Computed values

| crystal | symmetry | case | theory | result |
|---|---|---|---|---|
| Na$_2$PtSe$_2$ | Cmc2$_1$ | for T = 300 K | r²SCAN | median group velocity of heat-carrying phonons along the direction of highest thermal conductivity 2.4 km/s; median τ$_{ph}$ (heat carriers, highest-κ direction) 4.2 ps |
| Mn$_3$AlTe$_6$ | Pm | for T = 300 K | r²SCAN+rVV10 | median phonon group velocity (heat-carrying modes, minimum-κ direction) 1.0 km/s; median τ of heat-carrying phonons along the direction of lowest κ 23 ps |
| ScOCl | Pmmn | at 300 K | r²SCAN+rVV10 | median phonon group velocity (heat-carrying modes, minimum-κ direction) 1.8 km/s; median τ of heat-carrying phonons along the direction of lowest κ 35 ps |
| TbBi2O4Cl | P4/mmm | at 600 K | r²SCAN | median phonon group velocity (heat-carrying modes, minimum-κ direction) 1.2 km/s; median τ of heat-carrying phonons along the direction of lowest κ 12 ps |